First-principles data

We ran HSE06 + spin-orbit coupling on holes in CdC2H3PO3·H2O (Pmn21) and found that its Seebeck coefficient α for a doping density of 1e+18/cm³ at 900 K is 738 μV K⁻¹, its Seebeck coefficient α for a doping density of 1e+19/cm³ at 900 K is 540 μV K⁻¹, its Seebeck coefficient α for a doping density of 1e+20/cm³ at 900 K is 342 μV K⁻¹ and its Seebeck coefficient α for a doping density of 1e+21/cm³ at 900 K is 149 μV K⁻¹. When holes in ZrAs2 (Pnma) is calculated with r²SCAN + spin-orbit coupling (remark: The undoped crystal's own electrons and holes change the coefficient by 10 μV/K or more up to 10²⁰ per cm³ at 300 K, up to 10²¹ at 600 K and up to 10²¹ at 900 K, and the second set's often at heavier doping and lower temperature too. Those values, of which some even have their sign reversed, hang on the overlap, and on giving electrons and holes the same relaxation time. r2SCAN can close a real gap. HSE06 gives these bands no gap), the Seebeck coefficient α for a doping density of 1e+18/cm³ at 900 K is -11 μV K⁻¹ and the Seebeck coefficient α for a doping density of 1e+20/cm³ at 900 K is -7 μV K⁻¹. When electrons in tetragonal lanthanum diselenide (LaSe2) (P4/nmm) is calculated with r²SCAN + spin-orbit coupling (remark: The undoped crystal's own electrons and holes change the coefficient by 10 μV/K or more up to 10²¹ per cm³ at 300 K, up to 10²¹ at 600 K and up to 10²¹ at 900 K, and the second set's often at heavier doping and lower temperature too. Those values, of which some even have their sign reversed, hang on the overlap, and on giving electrons and holes the same relaxation time. r2SCAN can close a real gap), the Seebeck coefficient α for a doping density of 1e+18/cm³ at 900 K is 2 μV K⁻¹ and the Seebeck coefficient α for a doping density of 1e+19/cm³ at 900 K is 2 μV K⁻¹. We ran HSE06 + spin-orbit coupling on holes in orthorhombic Cs2Pt3Se4 (Fmmm) and found that its Seebeck coefficient α for a doping density of 1e+18/cm³ at 900 K is 684 μV K⁻¹, its Seebeck coefficient α for a doping density of 1e+19/cm³ at 900 K is 486 μV K⁻¹, its Seebeck coefficient α for a doping density of 1e+20/cm³ at 900 K is 294 μV K⁻¹ and its Seebeck coefficient α for a doping density of 1e+21/cm³ at 900 K is 133 μV K⁻¹.